Calculated properties

1. amorphous HfO2 with 6.7 F per nm², ligand transfer F* + BBr3 → Br* + BFBr2, which hands Br to a top Hf atom (originally bonded to 5 F and 1 O), 1.19 nm² cell: rev-vdW-DF2//r²SCAN+rVV10 (remark: not checked against measurements; one patch of a glass that a learned potential made; the surface is metastable, as it has a lower form) energy of the lowest-energy bound state located relative to the separated reactants -1.52 eV, reaction energy from the most stable bound state found to the separated products 1.16 eV
2. HfF4 in the amorphous phase, ligand transfer F* + TiCl4 → Cl* + TiFCl3, which hands Cl to a top Hf atom (originally bonded to 6 F), 1.39 nm² cell: ωB97M-V//r²SCAN+rVV10 (remark: not checked against measurements; one site of one small amorphous model) energy of the lowest-energy bound state located relative to the separated reactants -1.13 eV, reaction energy from the most stable bound state found to the separated products 1.07 eV